| compound | symmetry | case | functional | remark | result |
|---|---|---|---|---|---|
| CuKTe2 | P4/nmm | - | r²SCAN+rVV10 | - | elastic shear modulus 14 GPa; Young's modulus 36 GPa |
| Zr12MgCa7O32 | Cm | non-spin-polarized | r2SCAN | - | ρ 4.32 g/cm^3; E_coh 6.91 eV per atom |
| FeHo2BaS5 | I4/mcm | (001) surface | r2SCAN | - | surface energy σ 0.65 J m⁻² |
| Mn7Si3O14 | P21 | - | r²SCAN+U | - | ρ 4.18 g/cm^3; decomposition energy (negative if stable) 52 meV per atom |
| VGa35N36 | P3m1 | - | r2SCAN | the magnetic order is undecided | largest atom-resolved magnetic moment 1.47 μB; spontaneous magnetization 0.03 T; energy gain of the FM state over the most stable alternative spin configuration 0.0 meV per magnetic atom |
| Cu4Rh | I4/m | - | r2SCAN | - | formation energy per atom 0.02 eV per atom |
| B2 NiMn | Pm-3m | (110) surface | RPBE | - | RPBE ΔE_ads(*H) -0.44 eV; OH adsorption energy using the revised PBE functional of Hammer, Hansen and Nørskov -0.54 eV; energy of adsorption of H minus that of OH using the Hammer–Hansen–Nørskov revised PBE (RPBE) functional 0.09 eV |
| K2SrAu4 | R-3m | - | r²SCAN+rVV10 | - | B0 15 GPa |
| ZrOTe | P4/nmm | - | HSE06 | - | calculated minimum direct energy gap 1.50 eV |
| TlY3 | P63/mmc | - | r2SCAN | - | elastic shear modulus 28 GPa; Young's modulus 70 GPa |
| HfCuTlSe3 | Pnma | neutral selenium vacancy (V_Se), selenium chemical potential at its upper limit | r²SCAN+rVV10 | - | formation energy 2.91 eV |
| Ag4Ba4Si2Te9 | Pbam | - | r2SCAN | another defect is cheaper | minimum site-exchange energy of two unlike atoms 2.03 eV |
| InNaS2 | R-3m | neutral indium vacancy (V_In), indium chemical potential at its upper limit | r2SCAN | - | formation energy 5.31 eV |
| SnCd15Mg8S24 | P1 | gap: own, wavelength: 589, thickness: 500 | r²SCAN with independent particles and r²SCANh's gap, at long wavelengths | - | static refractive index in the independent-particle approximation 2.21; independent-particle birefringence Δn in the long-wavelength limit 0.014 |
| GaNb4GeC2 | P-6m2 | - | r2SCAN | - | specific surface energy of the easiest face in its most favourable termination 1.67 J m⁻²; work function ϕ of the energetically favoured termination of the easiest-to-form crystal face 5.58 eV |
| Mn3Ta | P3m1 | - | r²SCAN+rVV10 | - | average volume per atom 13.8 Å³ per atom |